{"formula": "monoclinic YBa2Se3", "sg": "C2/m, monoclinic", "xc": "r2SCAN+rVV10", "plasma energy ħω_p [eV]": 3.17, "Fermi velocity v_F (rms) [×10⁵ m/s]": 6.24, "resistivity–mean free path product (ρλ) [×10⁻¹⁶ Ω m²]": 31.0, "ω_p,min [eV]": 3.01, "ω_p,max [eV]": 3.26, "ρλ product along the best axis [×10⁻¹⁶ Ω m²]": 29.5}
{"formula": "orthorhombic Sn3Ag2Ca2", "sg": "Cmcm, orthorhombic", "xc": "r2SCAN meta-GGA", "plasma energy ħω_p [eV]": 3.59, "Fermi velocity v_F (rms) [×10⁵ m/s]": 5.96, "resistivity–mean free path product (ρλ) [×10⁻¹⁶ Ω m²]": 24.6, "ω_p,min [eV]": 2.69, "ω_p,max [eV]": 4.54, "ρλ product along the best axis [×10⁻¹⁶ Ω m²]": 15.6}
{"formula": "tetragonal AgZr4Hf", "sg": "P4/mmm, tetragonal", "xc": "r2SCAN meta-GGA", "plasma energy ħω_p [eV]": 3.79, "Fermi velocity v_F (rms) [×10⁵ m/s]": 3.27, "resistivity–mean free path product (ρλ) [×10⁻¹⁶ Ω m²]": 12.5, "ω_p,min [eV]": 2.68, "ω_p,max [eV]": 4.24, "ρλ product along the best axis [×10⁻¹⁶ Ω m²]": 9.84}
{"formula": "hexagonal Zn3Au2Sr", "sg": "P6/mmm, hexagonal", "xc": "r2SCAN meta-GGA", "plasma energy ħω_p [eV]": 6.51, "Fermi velocity v_F (rms) [×10⁵ m/s]": 8.94, "resistivity–mean free path product (ρλ) [×10⁻¹⁶ Ω m²]": 11.4, "ω_p,min [eV]": 5.51, "ω_p,max [eV]": 8.14, "ρλ product along the best axis [×10⁻¹⁶ Ω m²]": 7.91}
{"formula": "CoRh4Pt5", "sg": "Pmmm", "xc": "r2SCAN meta-GGA", "plasma energy ħω_p [eV]": 4.26, "Fermi velocity v_F (rms) [×10⁵ m/s]": 2.64, "resistivity–mean free path product (ρλ) [×10⁻¹⁶ Ω m²]": 8.27, "ω_p,min [eV]": 2.87, "ω_p,max [eV]": 5.80, "ρλ product along the best axis [×10⁻¹⁶ Ω m²]": 4.85}
{"formula": "orthorhombic Ga3AuHf4", "sg": "Pmm2, orthorhombic", "xc": "r2SCAN meta-GGA", "plasma energy ħω_p [eV]": 3.55, "Fermi velocity v_F (rms) [×10⁵ m/s]": 3.74, "resistivity–mean free path product (ρλ) [×10⁻¹⁶ Ω m²]": 15.4, "ω_p,min [eV]": 1.93, "ω_p,max [eV]": 4.66, "ρλ product along the best axis [×10⁻¹⁶ Ω m²]": 9.14}
{"formula": "monoclinic AuPd2AgO4", "sg": "P2/m, monoclinic", "xc": "r2SCAN meta-GGA", "plasma energy ħω_p [eV]": 0.44, "Fermi velocity v_F (rms) [×10⁵ m/s]": 1.40, "resistivity–mean free path product (ρλ) [×10⁻¹⁶ Ω m²]": 396, "ω_p,min [eV]": 0.25, "ω_p,max [eV]": 0.57, "ρλ product along the best axis [×10⁻¹⁶ Ω m²]": 250}
{"formula": "tetragonal Rh4ScSr2Sb3", "sg": "P-4m2, tetragonal", "xc": "r2SCAN meta-GGA", "plasma energy ħω_p [eV]": 2.73, "Fermi velocity v_F (rms) [×10⁵ m/s]": 3.85, "resistivity–mean free path product (ρλ) [×10⁻¹⁶ Ω m²]": 27.0, "ω_p,min [eV]": 2.58, "ω_p,max [eV]": 2.80, "ρλ product along the best axis [×10⁻¹⁶ Ω m²]": 25.7}